Simulation summary

Crystal, System, Functional, Remark, Result
amorphous InGaZnO4 (cooled at 3 K/ps), "O atom (bonded to 1 In, 1 Ga and 1 Zn; 1.74 Å from the defect) at interstitial H (charge -1; as a hydroxyl; nearest metals Ga at 2.4 Å, Zn at 2.5 Å, Zn at 2.6 Å, In at 2.7 Å and In at 2.8 Å)", HSE06 on r2SCAN geometries, "such values missed their lab check; a learned potential made the glass; metals trap two of the electrons, and in HSE06 such forms are almost never as stable as charge +1; includes a lasting rearrangement of the glass; the sign means little, as η is near 1", C_Q (e²qQ/h) of ¹⁷O -4.13 MHz
interstitial H near the interface of Al2O3 on As-terminated In0.5Ga0.5As(001), "9.2 Å into the In0.5Ga0.5As from interface 1, the upper As-terminated (001) face of In0.5Ga0.5As against Al2O3, bonded to 1 As + 1 In at charge +1, bonded to 1 Ga at charge -1, Fermi level at the VBM of In0.5Ga0.5As, against H2 molecules", r2SCAN meta-GGA, one site in one model; its depth differs with its charge; not checked against measurements, defect formation energy E_f for q = -1 1.93 eV